Computed values

* SrZn2As2 in P-3m1: DFT-r2SCAN shear modulus G 38 GPa, elastic modulus (E) 95 GPa
* N3Zr4 in #123: DFT-r2SCAN shear modulus G 87 GPa, elastic modulus (E) 230 GPa
* Cs3NaRe2N6 in Cc: DFT-r2SCAN shear modulus G 12 GPa, elastic modulus (E) 30 GPa
* LaNaO6SrZn3 in #19: DFT-r2SCAN shear modulus G 49 GPa, elastic modulus (E) 125 GPa
* As2BiSc3 in #164: DFT-r2SCAN shear modulus G 46 GPa, elastic modulus (E) 117 GPa
* NiO4Sr3 in #139: r²SCAN+rVV10 shear modulus G 49 GPa, elastic modulus (E) 127 GPa
* IrLiMgSn in #216: r²SCAN+rVV10 shear modulus G 52 GPa, elastic modulus (E) 136 GPa
* In5SbTe4 in #139: r²SCAN+rVV10 shear modulus G 23 GPa, elastic modulus (E) 60 GPa
* KNbTe2 in #157: r²SCAN+rVV10 shear modulus G 26 GPa, elastic modulus (E) 65 GPa
* Cu6GeAs in Fm-3m: DFT-r2SCAN shear modulus G 45 GPa, elastic modulus (E) 121 GPa
* Po3Se4 in #152: r²SCAN+rVV10 shear modulus G 18 GPa, elastic modulus (E) 45 GPa
* Cl2S4Sc5 in #156: DFT-r2SCAN shear modulus G 22 GPa, elastic modulus (E) 55 GPa